Sc4AlC2Sb (space group P-6m2) was studied in r²SCAN, where its λ_dip (reflectance) equals 410 nm and its dip reflectivity R_dip equals 35 %.

Within HSE, K2PuI4Br2 (space group C2/m, #12) is found to have a computed direct band gap of 1.50 eV.

AsSBr (space group P21/c, #14) was studied in r2SCAN+rVV10, where its Bader volume averaged over As sites equals 18.9 Å³, its Bader volume averaged over S sites equals 25.6 Å³ and its Bader volume averaged over Br sites equals 33.4 Å³.

Within r2SCAN+rVV10, BaAg2Te2 (space group Pnma, #62) is found to have a ΔE(VB1–VB2) of 0.15 eV.

Within r²SCAN, Pd2Cu3Zn (space group C2/m, #12) is found to have a N_4d(E_F) of Pd in states/(eV·Pd atom) of 0.24, a N_3d(E_F) of Cu in states/(eV·Cu atom) of 0.096 and a N_3d(E_F) of Zn in states/(eV·Zn atom) of 0.008.

Pd4AlSi (space group Pnma) was studied in r²SCAN, where its volume equals 14.6 Å^3/atom.

double perovskite Ca2MnReO6 was studied in r2SCAN+U, where its N_3d(E_F) of Ca in states/(eV·Ca atom) equals 0.010, its N_3d(E_F) of Mn in states/(eV·Mn atom) equals 0.022, its N_5d(E_F) of Re in states/(eV·Re atom) equals 0.36 and its N_2p(E_F) of O in states/(eV·O atom) equals 0.037.

EuAtBr (space group Pnma, #62) was studied in r2SCAN+rVV10, where its EFG V_zz (Eu) equals 3.10 ×10²¹ V/m², its quadrupole asymmetry parameter for europium equals 0.64, its Eu quadrupolar coupling constant C_Q (absolute value) equals 67.7 MHz, its highest ν_NQR(Eu) equals 19.0 MHz, its EFG V_zz (At) equals -18.7 ×10²¹ V/m² and its quadrupole asymmetry parameter for astatine equals 0.05.

Within r2SCAN+rVV10 shifted to the HSE06 gap, K2LiPaS4 (space group P2/m, #10) is found to have an index of refraction at 589 nm for light polarized 46° from the c-axis of 2.14, a refractive index at 589 nm for light polarized along b of 2.35 and an index of refraction at 589 nm along a principal axis tilted 28° from a of 2.42.

Within r²SCAN, Ag2ZnAl3 (space group P4/mmm, #123) is found to have an ω_p of 8.20 eV, a root-mean-square Fermi velocity of 11.8 ×10⁵ m/s, a resistivity–mean free path product (ρλ) of 9.00 ×10⁻¹⁶ Ω m², a minimum plasma frequency of 7.43 eV, a maximum plasma frequency of 8.56 eV and a resistivity–mean free path product along the best axis of 8.37 ×10⁻¹⁶ Ω m².

C16H18Cl2N2OZn (space group P-1, #2) was studied in r2SCAN+rVV10, where its EFG V_zz (Zn) equals 5.67 ×10²¹ V/m², its quadrupole asymmetry parameter for zinc equals 0.32, its Zn quadrupolar coupling constant C_Q (absolute value) equals 16.7 MHz, its highest ν_NQR(Zn) equals 4.92 MHz, its EFG V_zz (O) equals 16.7 ×10²¹ V/m² and its quadrupole asymmetry parameter for oxygen equals 0.58.

Rb5CuAs2 (space group P63/mmc, #194) was studied in r2SCAN+rVV10, where its E_form equals -0.42 eV/atom.

Within r²SCAN, Mg2NbIn4 (space group I4/mmm) is found to have a volume of 22.7 Å^3/atom.

LaAuGa3 (space group Cmcm) was studied in r²SCAN, where its unscreened plasma energy of the conduction electrons equals 5.23 eV, its lowest bare plasma energy over all polarisations equals 4.64 eV, its lowest plasmon energy equals 13.03 eV, its plasmonic quality factor −ε_1/ε_2 at 633 nm equals 0.10, its solar absorptance α_s (opaque) equals 39 % and its visible light transmission (VLT) through a 10 nm film equals 21 %.

PbUTaS6 (space group P-31c, #163) was studied in r2SCAN+rVV10 shifted to the HSE06 gap, where its computed optical absorption onset relative to E_g equals 0.46 eV, its direct-transition absorption onset at α = 10 × 10⁴ cm⁻¹ equals 1.99 eV, its direct contribution to the absorption coefficient at 589 nm equals 19 per μm and its maximum theoretical PV efficiency for a 0.5-micrometer-thick absorber (direct absorption only) equals 20.5 %.

La6Ge2C (space group P21/c) was studied in r²SCAN, where its saturation magnetic polarisation J_s equals 0.16 T and its electron spin polarisation at ε_F equals 23 %.